Simulation summary

Formula; Symmetry; Case; Functional; Remark; Result
amorphous indium gallium zinc oxide with an atomic ratio of In:Ga:Zn = 1:2:1; -; "13 O atoms (those within 4 Å of the defect) at an O vacancy holding one H (charge +1; as H on metal; the missing O was bonded to 1 In and 2 Ga; nearest metals Ga at 1.8 Å, Ga at 2.2 Å, In at 3.3 Å, In at 3.4 Å and Ga at 3.5 Å)"; r²SCAN; "not checked against measurements; a learned potential made the glass; without the cell's charged background, about 0.2 eV higher per unit of positive charge"; initial-state ⟨EB(defect) − EB(no defect)⟩ for the O 1s level of the same atoms 0.09 eV
reaction Ru(hfac)2(CO)2* → Ru(hfac)2(CO)* + CO* on Ru(0001) precovered with 15.7 Zn per nm²; -; 1.59 nm² cell, hfac: hexafluoroacetylacetonate; RPBE//rev-vdW-DF2; it binds differently on the clean surface; change in apparent activation energy relative to the clean surface, both measured from the gas phase 2.55 eV
adsorbed Ni monomer on compressively strained W(110) (1.5%, biaxial); -; -; r2SCAN+rVV10; -; "shortest distance to an W atom at the transition state of the lowest-barrier hop 2.34 Å; height h at the TS of the most favorable hop, above the top atom of the clean surface 1.88 Å; q_Bader at the saddle point of the easiest hop -0.30 e; absolute value of the Hirshfeld-projected spin moment on the adatom, easiest-hop TS 0.00 Bohr magnetons"
oxygen vacancy near the GeO2/Ge(111) interface; -; 4.7 Å from interface 1 in a-GeO2, coordinated by 2 Ge; HSE; one site in one model; "M_tot (spin) for charge state 0 0.00 Bohr magnetons; d(Ge–Ge), shortest across the vacancy in the 0 charge state 2.47 Å"
gas-phase ligand exchange YCp3 + Al(CH3)3 → Y(CH3)Cp2 + Al(CH3)2Cp; -; -; PBE0-D3(BJ)//ωB97X-D3(BJ); not checked against measurements; 298 K reaction enthalpy 114.9 kJ/mol
gas-phase dissociation MnCp(CO)2(NCMe) → MnCp(CO)(NCMe) + CO; -; NCMe: acetonitrile; r2SCAN-D4//ωB97X-D3(BJ); "not checked against measurements; the double hybrid and the other functionals disagree; a ground state's spin is unsure"; ΔE_diss(0 K) 2.06 eV
gas-phase dissociation Mg(OH)(acac) → Mg(acac) + OH; -; acac: acetylacetonato; r2SCAN-D4//ωB97X-D3(BJ); not checked against measurements; ΔE_diss(0 K) 4.71 eV
aqueous cleavage of the Si-Si bond of SiH-Si at a corner of a ten-atom cage cut from silicon and capped with H, as on a (111) face (a cluster model of silicon) by acid hydrolysis with H3O⁺; -; 3 more waters included explicitly, 1 mol dm⁻³ etchant, proceeds directly with no adduct; PBE0-D3(BJ)/SMD//B3LYP-D4; "this method missed its lab check; the change with temperature is unreliable; probably too high, as the hydronium must stay beside the bond"; "log10(k_Eyring/s⁻¹) per bond at 80 °C with 1 mol/L etchant -17.6; log10(k_Eyring/s⁻¹) per bond at 160 °C with 1 mol/L etchant -13.7"
Rh; Fm-3m; randomly placed Br atoms on Rh sites, 2.9 per 100 lattice sites; r2SCAN on PBEsol geometries; -; "approximate Rh share of the projected DOS at the Fermi level 99 %; approximate Br share of the projected DOS at the Fermi level 1 %"
HfO2:Gd (Pca2₁, 6.25% cation-site substitution, 1.56% of O sites vacant for charge balance); -; (111) film, +1% biaxial strain, Hf30Gd2O63 SQS cell, homogeneous polarization switching via the tetragonal phase; r2SCAN+rVV10; not checked against measurements; "ΔEsw (switching barrier) 66.8 meV per formula unit; energy difference between the reversed and initial states at fixed dopant positions 21.4 meV per formula unit; spontaneous polarization Ps (half the switched charge along c) 46.9 μC/cm²; projection of the spontaneous electric polarisation onto the film normal 27.0 μC/cm²"
O adsorbed on clean ZrN(100), coverage 14.3 nm⁻²; -; removal of one surface atom as NO(g), simulation cell with a 0.84 nm² cross-section parallel to the surface; r2SCAN+rVV10; "not checked against measurements; a rebuilt layer, which a real surface needn't reach; an upper bound; the slab may be too thin"; ΔE_removal at the most favorable site found, with any ligands drawn from the surface 7.16 eV
vitreous Hf2Si2O5N2; -; reaction Si-O + NH3 → Si-NH2 + H-O of one molecule with one Si-O bond, at one Si–O bond, 1.61 Å long, picked to give a low transition state, the attacked Si bound to 3 O and 1 N and the leaving O bound to 1 Si and 1 Hf at 166° to the bond; transition-state theory on r2SCAN+rVV10; "not checked against measurements; a learned potential made the glass; other bonds change too; the search is unsure in glasses with a metal; the highest of 2 saddles; includes the molecule's move from another atom, where it may react more easily; the attacked bond doesn't fully break; a higher saddle may lie on the way; no tunnelling or back reaction"; "common logarithm of the rate constant in s⁻¹ at T = 400 °C, given a molecule neighboring the bond 4.1; common logarithm of the rate constant in s⁻¹ at T = 900 °C, given a molecule neighboring the bond 7.8"